Calculated properties

MnYGe (P4/nmm), (001) surface, slab: large
functional: r²SCAN
r2SCAN E$_{ad}$(NH): -0.81 eV
r2SCAN E$_{ad}$(NH$_{2}$): -1.69 eV
E$_{ads}$(NH) − E$_{ads}$(NH$_{2}$) (r2SCAN): 0.88 eV

CuSrSi (P6$_{3}$/mmc), slab: large
functional: r²SCAN
r2SCAN E$_{ad}$(NH): -0.63 eV